LaRe4Ge2 (Cmmm) was studied in r2SCAN, where its formation enthalpy equals -0.35 eV atom⁻¹.